1. tetragonal Ag1 Cu2 Se4 Sn1 in I-42m: DFT-PBEsol heat of formation -0.22 eV per atom
2. tetragonal Ba2 S6 Sn1 Ti1 in P4mm: SevenNet-0 (machine-learned potential) (remark: doubtful: it relaxed to a cell whose proportions differ from the given one's by over 8%) atomic volume 26.9 A^3/atom
3. Fe2Al2Si in P-3m1: DFT-r2SCAN c33 327.7 GPa, c44 89.91 GPa, Voigt-Reuss-Hill Poisson ratio ν_VRH 0.297, longitudinal sound velocity v_l (polycrystalline) 7.517 km s⁻¹, polycrystalline shear wave velocity 4.040 km s⁻¹, θ_D^el 572.3 K
4. cubic Al1 Fe2 Hf1 in Fm-3m, [110] axis strained uniaxially by -2%: HISS computed E_gap 0.00 eV